Computed values

With r2SCAN, we obtain for B at the [1-100](11-23) STGB in hcp Ru (tilt axis [1-100], boundary plane (11-23)) (solute swapped for a Ru atom 1.2 Å from the plane of the boundary, one per 0.83 nm² of boundary area) (remark: this method missed its lab check) a segregation energy from an interstitial site in bulk Ru (negative if bound) of -0.58 eV.